First-principles data

formula & space group & system & theory & remark & formation energy [eV] \\
\hline
MgY3C & Pm-3m & neutral Mg vacancy, 40-atom cell, from the pure elements & r2SCAN+SOC & - & 1.5 \\
Nb$_{7}$V & I4/mmm, #139 & neutral Va$_{Nb}$ (next to 13 Nb and 1 V), 32-atom cell, V-rich & vdW-DF2 & doubtful: it includes the strain energy of another functional's geometry & 1.8 \\
C$_{3}$CrTaTi & Cm, #8 & neutral Vac$_{Ta}$ (site 2 of 2), 24-atom cell, from the pure elements & DFT-LDA & doubtful: it includes the strain energy of another functional's geometry & 6.0 \\
RuTa$_{2}$ & Cmcm, #63 & neutral Vac$_{Ru}$, 36-atom cell, Ru-rich & HSE06 hybrid DFT & doubtful: it includes the strain energy of another functional's geometry & 2.8 \\
IrYZn$_{4}$ & F-43m, #216 & neutral Ir$_{Zn}$, 24-atom cell, from the pure elements & MACE-MPA-0 (machine-learned potential) & - & 0.4 \\
AlAs$_{2}$In$_{2}$P & P3m1, #156 & neutral Vac$_{P}$ (next to 3 Al and 1 In), 48-atom cell, from the pure elements & AM05 & doubtful: it includes the strain energy of another functional's geometry & 3.1 \\
ordered SnS$_{1.5}$Se$_{0.25}$Te$_{0.25}$ & R3m, #160 & neutral Vac$_{S}$ (site 2 of 2), 24-atom cell, from the pure elements & SCAN+rVV10 & doubtful: it includes the strain energy of another functional's geometry & 1.7 \\
AgPd$_{6}$Sb & P4/mmm, #123 & neutral Sb$_{Ag}$, 32-atom cell, from the pure elements & MACE-MPA-0 (machine-learned potential) & - & -1.5 \\
CuInPd$_{2}$Sc$_{4}$ & R-3m, #166 & neutral Sc$_{Cu}$, 32-atom cell, from the pure elements & PET-OMat-S (machine-learned potential) & - & 1.5 \\
ScRu2Ge2 & I4/mmm & neutral Ru vacancy, 25-atom cell, from the pure elements & HSE06 hybrid DFT & doubtful: it includes the strain energy of another functional's geometry & 1.6 \\
ordered Ba$_{0.75}$Sr$_{0.25}$Au & Im-3m, #229 & neutral Vac$_{Sr}$, 32-atom cell, from the pure elements & MACE-MPA-0 (machine-learned potential) & - & 1.4 \\
MgTaPd6 & P4/mmm & neutral Pd vacancy (next to 4 Mg and 8 Pd), 32-atom cell, from the pure elements & r2SCAN meta-GGA & - & 1.7 \\
NScSnTi & P6$_{3}$mc, #186 & neutral Vac$_{Ti}$, 32-atom cell, from the pure elements & HSE06 hybrid DFT & doubtful: it includes the strain energy of another functional's geometry & 2.2 \\
ordered Hf$_{0.4}$Zr$_{0.4}$Ti$_{0.2}$S$_{2}$ & Cm, #8 & neutral Hf$_{Zr}$ (site 2 of 2), 30-atom cell, from the pure elements & rev-vdW-DF2 & - & -0.1 \\
Co$_{6}$IrPt & P-6m2, #187 & neutral N$_{i}$, 24-atom cell, from the pure elements & HSE06 hybrid DFT & doubtful: it includes the strain energy of another functional's geometry & 0.2 \\
Ta3Nb3AsP5 & P1 & neutral Ta vacancy (next to 4 As and 2 P), 48-atom cell, from the pure elements & PET-OMAD-S (machine-learned potential) & - & 2.7 \\
Au$_{5}$In & P2/m, #10 & neutral In$_{Au}$ (site 2 of 3), 36-atom cell, Au-rich & DFT-LDA & doubtful: it includes the strain energy of another functional's geometry & -0.2 \\
CuPt & I4$_{1}$/amd, #141 & neutral Vac$_{Pt}$, 32-atom cell, Pt-rich & r2SCAN meta-GGA & - & 1.1 \\
ZrPd14In & P4/mmm & neutral Zr-on-Pd antisite (site 2 of 5), 32-atom cell, from the pure elements & HSE06 hybrid DFT & doubtful: it includes the strain energy of another functional's geometry & -3.8 \\
CdO$_{3}$SnZn & P2$_{1}$/m, #11 & neutral Cd$_{Sn}$, 24-atom cell, from the pure elements & r2SCAN+D3(BJ) & - & 1.4 \\
NbSi$_{6}$Ti$_{2}$ & C222, #21 & neutral Nb$_{Si}$ (10-fold site), 36-atom cell, from the pure elements & PET-MAD-S 1.6 (machine-learned potential) & - & 1.5 \\
As$_{4}$Ti$_{4}$Zr$_{3}$ & Immm, #71 & neutral Vac$_{Zr}$ (11-fold site), 33-atom cell, from the pure elements & HSE06 hybrid DFT & doubtful: it includes the strain energy of another functional's geometry & 2.9 \\
BiPd$_{14}$Zr & P4/mmm, #123 & neutral Vac$_{Pd}$ (site 5 of 5), 32-atom cell, from the pure elements & PET-OMAD-S (machine-learned potential) & - & 1.4 \\
Pt3AuZn2 & P4/mmm & neutral Pt vacancy (next to 4 Pt and 8 Zn), 24-atom cell, from the pure elements & r2SCAN+rVV10 & - & 1.3 \\
GaAl4P2As3 & I-4m2 & neutral As vacancy (site 2 of 2), 50-atom cell, from the pure elements & r2SCAN meta-GGA & - & 4.4 \\
ScNi8Au3 & R3m & neutral Ni vacancy (site 1 of 4), 36-atom cell, from the pure elements & DFT (PBEsol) & - & 0.8 \\
Bi$_{2}$SnZr$_{6}$ & P31m, #157 & neutral Vac$_{Zr}$ (4-fold site), 27-atom cell, from the pure elements & PET-MAD-S 1.6 (machine-learned potential) & - & 1.1 \\
GaMo$_{6}$Pt & Pm-3, #200 & neutral Ga$_{Mo}$, 32-atom cell, from the pure elements & optB88-vdW & doubtful: it includes the strain energy of another functional's geometry & 0.8 \\
ordered Ga$_{0.25}$Al$_{0.75}$P$_{0.5}$As$_{0.5}$ & P3m1, #156 & neutral As$_{P}$ (next to 4 Al), 32-atom cell, from the pure elements & WC & doubtful: it includes the strain energy of another functional's geometry & 0.3 \\
Al$_{2}$RhZr$_{6}$ & P-62m, #189 & neutral Vac$_{Al}$, 27-atom cell, from the pure elements & DFT (PBEsol) & doubtful & 2.8 \\
ordered Cd$_{0.5}$Hg$_{0.5}$S$_{0.25}$Te$_{0.75}$ & P1, #1 & neutral Vac$_{Hg}$ (next to 2 S and 2 Te), 32-atom cell, from the pure elements & HSE06 hybrid DFT & doubtful: it includes the strain energy of another functional's geometry & 2.3 \\
Cl$_{5}$Cs$_{2}$FIr & I4mm, #107 & neutral F$_{i}$, 36-atom cell, from the pure elements & vdW-DF-cx & doubtful: it includes the strain energy of another functional's geometry & -0.9 \\